When the (Sc(Hf) + C(O)) complex in monoclinic HfO2 [P21/c] (charge +2, spin 1/2, on the O site with 3 Hf at a mean 2.08 Å, about C1 symmetry, nucleus: C with 2 O at 1.37 to 1.42 Å, 2 Hf at 2.29 to 2.44 Å and 1 Sc at 2.65 Å, part of the defect and with the most spin) is calculated with PBEsol on HSE06 geometries, the isotropic ¹³C hyperfine coupling a is 61.6 MHz, the axial ¹³C hyperfine coupling b (A∥ = a + 2b) is 51.7 MHz and the net spin on the atom (in its Voronoi cell) is 0.481 electrons.